Simulation summary

the gas-phase reaction GeEt4 + H2S → GeEt3(SH) + C2H6 by transition-state theory on ωB97M(2)//PBE0-D3(BJ) (remark: not checked against measurements; the barrier from the reactants' complex may be much higher) => decadic logarithm of the rate per molecule (s⁻¹) at T = 200 °C with 100 Pa of the co-reactant -19.4, decadic logarithm of the rate per molecule (s⁻¹) at T = 300 °C with 100 Pa of the co-reactant -15.5, decadic logarithm of the rate per molecule (s⁻¹) at T = 400 °C with 100 Pa of the co-reactant -12.7
gas-phase reaction P(OtBu)3 + H2O → P(OH)(OtBu)2 + tBuOH by transition-state theory on ωB97M-V//PBE0-D3(BJ) (remark: not checked against measurements; the barrier from the reactants' complex may be much higher) => decadic logarithm of the rate per molecule (s⁻¹) at T = 200 °C with 100 Pa of the co-reactant -17.3, decadic logarithm of the rate per molecule (s⁻¹) at T = 300 °C with 100 Pa of the co-reactant -13.9, decadic logarithm of the rate per molecule (s⁻¹) at T = 400 °C with 100 Pa of the co-reactant -11.5
gas-phase reaction SiH3(NSi2H6) + NH3 → SiH3(NH2) + disilazane, NSi2H6: disilylamido by transition-state theory on ωB97M(2)//PBE0-D3(BJ) (remark: not checked against measurements; the barrier from the reactants' complex may be much higher) => decadic logarithm of the rate per molecule (s⁻¹) at T = 200 °C with 100 Pa of the co-reactant -11.5, decadic logarithm of the rate per molecule (s⁻¹) at T = 300 °C with 100 Pa of the co-reactant -9.1, decadic logarithm of the rate per molecule (s⁻¹) at T = 400 °C with 100 Pa of the co-reactant -7.4
gas-phase reaction La(NMe2)3 + NH3 → La(NH2)(NMe2)2 + HNMe2 by transition-state theory on PBE0-D3(BJ) (remark: not checked against measurements; the saddle lies below the separated products; the reactants first form a complex; the barrier from the reactants' complex may be much higher) => decadic logarithm of the rate per molecule (s⁻¹) at T = 300 °C with 100 Pa of the co-reactant 6.3, decadic logarithm of the rate per molecule (s⁻¹) at T = 400 °C with 100 Pa of the co-reactant 5.8
gas-phase reaction SiCl4 + H2S → SiCl3(SH) + HCl by transition-state theory on ωB97M-V//PBE0-D3(BJ) (remark: not checked against measurements; the barrier from the reactants' complex may be much higher) => decadic logarithm of the rate per molecule (s⁻¹) at T = 200 °C with 100 Pa of the co-reactant -15.0, decadic logarithm of the rate per molecule (s⁻¹) at T = 300 °C with 100 Pa of the co-reactant -11.8, decadic logarithm of the rate per molecule (s⁻¹) at T = 400 °C with 100 Pa of the co-reactant -9.6
the gas-phase reaction GaMe3 + NH3 → GaMe2(NH2) + CH4 by transition-state theory on r2SCAN-D4//PBE0-D3(BJ) (remark: not checked against measurements; the barrier from the reactants' complex may be much higher) => decadic logarithm of the rate per molecule (s⁻¹) at T = 200 °C with 100 Pa of the co-reactant -3.6, decadic logarithm of the rate per molecule (s⁻¹) at T = 300 °C with 100 Pa of the co-reactant -2.5, decadic logarithm of the rate per molecule (s⁻¹) at T = 400 °C with 100 Pa of the co-reactant -1.6
gas-phase reaction MoOBr3 + H2 → Mo(O)HBr2 + HBr by transition-state theory on r2SCAN-D4//PBE0-D3(BJ) (remark: not checked against measurements) => decadic logarithm of the rate per molecule (s⁻¹) at T = 200 °C with 100 Pa of the co-reactant -8.2, decadic logarithm of the rate per molecule (s⁻¹) at T = 300 °C with 100 Pa of the co-reactant -6.0, decadic logarithm of the rate per molecule (s⁻¹) at T = 400 °C with 100 Pa of the co-reactant -4.5
gas-phase reaction WO2I2 + H2 → WO2HI + HI by transition-state theory on CCSD(T)//PBE0-D3(BJ) (remark: not checked against measurements) => decadic logarithm of the rate per molecule (s⁻¹) at T = 200 °C with 100 Pa of the co-reactant -12.7, decadic logarithm of the rate per molecule (s⁻¹) at T = 300 °C with 100 Pa of the co-reactant -9.8, decadic logarithm of the rate per molecule (s⁻¹) at T = 400 °C with 100 Pa of the co-reactant -7.7
gas-phase reaction Al(acac)3 + NH3 → Al(NH2)(acac)2 + Hacac, acac: acetylacetonato by transition-state theory on ωB97M(2)//ωB97M-V (remark: not checked against measurements; the barrier from the reactants' complex may be much higher) => decadic logarithm of the rate per molecule (s⁻¹) at T = 200 °C with 100 Pa of the co-reactant -12.5, decadic logarithm of the rate per molecule (s⁻¹) at T = 300 °C with 100 Pa of the co-reactant -9.8, decadic logarithm of the rate per molecule (s⁻¹) at T = 400 °C with 100 Pa of the co-reactant -8.0
the gas-phase reaction AlHMe2 + H2O → AlMe2(OH) + H2 by transition-state theory on r2SCAN-D4//PBE0-D3(BJ) (remark: not checked against measurements; the reactants first form a complex; the barrier from the reactants' complex may be much higher) => decadic logarithm of the rate per molecule (s⁻¹) at T = 300 °C with 100 Pa of the co-reactant 6.6, decadic logarithm of the rate per molecule (s⁻¹) at T = 400 °C with 100 Pa of the co-reactant 6.0
gas-phase reaction SiH2Br2 + H2O → SiH2Br(OH) + HBr by transition-state theory on ωB97M-V//PBE0-D3(BJ) (remark: not checked against measurements; the barrier from the reactants' complex may be much higher) => decadic logarithm of the rate per molecule (s⁻¹) at T = 200 °C with 100 Pa of the co-reactant -2.7, decadic logarithm of the rate per molecule (s⁻¹) at T = 300 °C with 100 Pa of the co-reactant -1.8, decadic logarithm of the rate per molecule (s⁻¹) at T = 400 °C with 100 Pa of the co-reactant -1.1
gas-phase reaction RuCpEt(CO)2 + NH3 → RuEt(NH2)(CO)2 + CpH by transition-state theory on CCSD(T)//ωB97M-V (remark: not checked against measurements; the saddle lies below the separated products; the barrier from the reactants' complex may be much higher) => decadic logarithm of the rate per molecule (s⁻¹) at T = 200 °C with 100 Pa of the co-reactant -16.9, decadic logarithm of the rate per molecule (s⁻¹) at T = 300 °C with 100 Pa of the co-reactant -13.5, decadic logarithm of the rate per molecule (s⁻¹) at T = 400 °C with 100 Pa of the co-reactant -11.2